Calculations on SrTi2HfO6 [R32, no. 155] with r2SCAN yield a DOS within ~0.2 eV of EF of 0.299 states/eV per atom, a spin polarization near the Fermi level of 83.09 % and a maximum atom-resolved spin moment of 0.585 Bohr magnetons.

With PBE, we obtain for an isolated sheet of BN (in-plane strain: +2%, biaxial) an electron affinity (EA) of 1.39 eV.

Calculations on MgCdZn2O4 [Amm2] (+2.4% biaxial strain in the (001) plane) with GW (G0W0@PBEsol) yield a computed direct band gap of 1.614 eV.

Calculations on WMoS2Te2 [P3m1] (+4.5% shear strain between [1-100] and [0001]) with optB88-vdW yield a strain energy per atom of 1.843 meV atom⁻¹ and a σ_shear of 0.566 GPa.